Q: What does WC give for Au_Rh (site 1 of 3) in La₂Rh₄Ge₃Si [P-4m2, No. 115] (substitution level 1/16) (remark: doubtful: it includes the strain energy of another functional's geometry)?
A: The energy of substitution is 1.0 eV.

Q: What does DFT-r2SCAN give for Ra_Ba in Ba₂Nb₅O₉ [P4/mmm, No. 123] (substitution level 1/4)?
A: The energy of substitution is 0.5 eV.

Q: What does PET-OMat-S (machine-learned potential) give for Sn_In in Np₂Pd₂In [P4/mbm, No. 127] (substitution level 1/6) (remark: not the ground state)?
A: The energy of substitution is -0.4 eV.

Task: estimate the r2SCAN-L result for Al substituting for Ta in wolframite-type GaTaO4 [P2/c] (1 in 4) (remark: doubtful: it includes the strain energy of another functional's geometry).
Answer: energy of substitution 4.8 eV

Q: What does DFT-HSE06 give for Pt substituting for Si in α-cristobalite SiO2 [P41212] (1 in 8)?
A: The energy of substitution is 10.2 eV.

Task: estimate the DFT (LDA) result for S_O (site 5 of 5) in NaTePO₅ [P-1, No. 2] (substitution level 1/20) (remark: doubtful: it includes the strain energy of another functional's geometry).
Answer: energy of substitution 3.9 eV

Q: What does rev-vdW-DF2 give for S_As in chalcopyrite cadmium germanium diarsenide (substitution level 1/16)?
A: The energy of substitution is -0.3 eV.

Q: What does DFT-r2SCAN give for Ge substituting for Al in Cu2GaAlTe4 [I-4] (1 in 4)?
A: The energy of substitution is 1.8 eV.

Q: What does r2SCAN+D4 give for I substituting for S (site 2 of 3) in Cu2ZnSiS4 [Pmn21] (1 in 16)?
A: The energy of substitution is 3.0 eV.

Task: estimate the SevenNet-l3i5 (machine-learned potential) result for Cl_Se (next to 1 In and 2 Sb) in Ba₂InSbSe₅ [P2₁, No. 4] (substitution level 1/20).
Answer: energy of substitution -0.8 eV

Task: estimate the r2SCAN-L result for Mo_Pt in L1₂-ordered Pt₃Ag (substitution level 1/24) (remark: doubtful: it includes the strain energy of another functional's geometry).
Answer: energy of substitution -0.2 eV

Task: estimate the r2SCAN+SOC result for Cd_In in Hf₆PdIn₂ [P-62m, No. 189] (substitution level 1/6) (remark: doubtful: it includes the strain energy of another functional's geometry).
Answer: energy of substitution 0.9 eV

Q: What does SCAN give for Ga_Si in Hf₅Si₃ [P6₃/mcm, No. 193] (substitution level 1/12) (remark: doubtful: it includes the strain energy of another functional's geometry)?
A: The energy of substitution is 0.5 eV.

Q: What does DFT-PBEsol give for Ag_Hg in Rb₂NaHgF₆ [Fm-3m, No. 225] (substitution level 1/4)?
A: The energy of substitution is 0.2 eV.

Task: estimate the DFT-PBEsol result for Ga substituting for In (6-fold site) in CsIn3 [F222] (1 in 18).
Answer: energy of substitution 0.1 eV

Q: What does DFT (LDA) give for W substituting for Mo in Mo2CrMn3 [R-3m] (1 in 8) (remark: doubtful: it includes the strain energy of another functional's geometry)?
A: The energy of substitution is 2.6 eV.

Q: What does r2SCAN+SOC give for Sn_Zn in SrAu₃Zn₂ [P6/mmm, No. 191] (substitution level 1/12) (remark: doubtful: it includes the strain energy of another functional's geometry)?
A: The energy of substitution is 0.5 eV.

Q: What does PET-OMAD-S (machine-learned potential) give for Zn substituting for Cu (next to 4 As and 6 Cu) in CaCu4As2 [R-3m] (1 in 16)?
A: The energy of substitution is 0.1 eV.

Q: What does DFT-r2SCAN give for Cd_Si in alpha-diplatinum silicide (substitution level 1/8) (remark: doubtful: the cell's symmetry or starting geometry may have kept it from a lower structure)?
A: The energy of substitution is 2.3 eV.

Task: estimate the DFT-HSE06 result for Rh_Sn in alpha-elemental tin (substitution level 1/32).
Answer: energy of substitution 1.0 eV

Q: What does DFT-r2SCAN give for Br_Te (site 2 of 4) in AuGa₅Te₈ [C2, No. 5] (substitution level 1/16) (remark: doubtful)?
A: The energy of substitution is -0.1 eV.

Q: What does DFT-HSE06 give for Ir_Sn in dicalcium stannate [Pbam, No. 55] (substitution level 1/4)?
A: The energy of substitution is 3.1 eV.

Task: estimate the r2SCAN+rVV10 result for Sc_Ti in TiIrRhIn [I-4m2, No. 119] (substitution level 1/8).
Answer: energy of substitution -0.4 eV

Q: What does DFT (LDA) give for Sb_S in tungsten sulfide selenide [P-6m2, No. 187] (substitution level 1/8) (remark: doubtful: it includes the strain energy of another functional's geometry)?
A: The energy of substitution is 2.7 eV.

Q: What does DFT-PBEsol give for Zn_Bi in Rb₂LaBiSe₄ [P2/m, No. 10] (substitution level 1/4)?
A: The energy of substitution is 1.6 eV.

Task: estimate the PBEsol+D3(BJ) result for Ge substituting for Al (site 4 of 4) in InAl2P3 [P3m1] (1 in 16) (remark: doubtful: it includes the strain energy of another functional's geometry).
Answer: energy of substitution 1.6 eV

Q: What does DFT-PBEsol give for Mg_Li (site 3 of 3) in Li₂NbO₃ [C2/m, No. 12] (substitution level 1/12)?
A: The energy of substitution is 0.0 eV.

Q: What does DFT-HSE06 give for Cl_O (site 3 of 4) in Mg₃Zn₄O₇ [C2, No. 5] (substitution level 1/14) (remark: doubtful: it includes the strain energy of another functional's geometry)?
A: The energy of substitution is 3.4 eV.

Q: What does rev-vdW-DF2 give for Hg_Ga in ZrCu₂Ga [Fm-3m, No. 225] (substitution level 1/8) (remark: doubtful: it includes the strain energy of another functional's geometry)?
A: The energy of substitution is 0.5 eV.

Q: What does PET-OMat-S (machine-learned potential) give for In_Si in KLaSiSe₄ [P2₁, No. 4] (substitution level 1/4)?
A: The energy of substitution is 1.1 eV.

Q: What does DFT-r2SCAN give for La_Sr (14-fold site) in Ba₂Sr₃InGa₅ [P-6m2, No. 187] (substitution level 1/12)?
A: The energy of substitution is -0.4 eV.

Task: estimate the DFT-r2SCAN result for Nb_W in TaWMo₃N₅ [P3m1, No. 156] (substitution level 1/4) (remark: doubtful: the cell isn't fully relaxed).
Answer: energy of substitution -2.3 eV